Crystal  Symmetry  Theory  Theoretical band-gap energy [eV]
ThSe2Cl2  C2/m  N12  1.07